Calculated properties

compound  space group  functional  me* [m0]
Ac2 O6 Pu1  Pnnm, No. 58  r2SCAN meta-GGA  6.80